{"compound": "hexagonal La₂O₃", "system": "F–N complex (FO–NO), charge state 0, occupying a 6-coordinated and a 4-coordinated O site, Cs point symmetry", "method": "r2SCAN", "mean distance from N to 4 La neighbours (for the defect's N) [Å]": 2.356, "mean distance from F to 6 La neighbours (for the defect's F) [Å]": 2.800, "net spin moment [μB]": 0}